formula  symmetry  case  functional  result
tetragonal Eu4Sb2O  I4/mmm, #139  biaxially strained by +0.8% in the (001) plane  SevenNet-l3i5 (machine-learned potential)  E(ε) − E(0) 0.960 meV per atom; avg. in-plane stress (+ = tension) 0.659 GPa
CsSnH  P21/m  -  PBEsol  CBM effective mass 0.18 m0
FePt3Ni2  P-1  P-1 order  r2SCAN  density ρ 15.55 g cm⁻³; average nearest-neighbor distance ⟨d_NN⟩ 2.557 Å; a-axis length 5.406 Å; cell parameter along the b axis 5.921 Å; unit-cell parameter c 5.970 Å
orthorhombic ordered Sn0.25Ge0.125Si0.625  Imm2, #44  -  SevenNet-l3i5 (machine-learned potential)  atomic volume 24.4 Å^3/atom